Simulation summary

Calculations on Ni4SiPd3 (Pm, No. 6) (at the lattice parameters of Ni4SiGe3) with GGA-PBE yield a net spin moment of 0.16 μ_B/atom.
With GGA-PBEsol, we obtain for Ag2LiScCl6 (Fm-3m, No. 225) a hole eff. mass (directional harmonic avg.) of 1.359 m_0.
With vdW-DF-cx, we obtain for InAl2GaAs3Sb (P1, No. 1) a hole eff. mass (directional harmonic avg.) of 0.120 m_0.
Calculations on a sheet of GeBiSbTe4 (+1% biaxial strain in its plane) with HSE (remark: doubtful) yield an electron affinity (EA) of 4.49 eV.